DFT results

crystal  space group  functional  h⁺ polaron eff. mass [m0]
Y4Al4O11  Pm  DFT-r2SCAN  2.1
ScVO2(SeO3)2  P21/c, no. 14  DFT-r2SCAN  9.8